Computed values

## VW3C4 in #25
GGA-PBEsol results
formation enthalpy: -0.22 eV/atom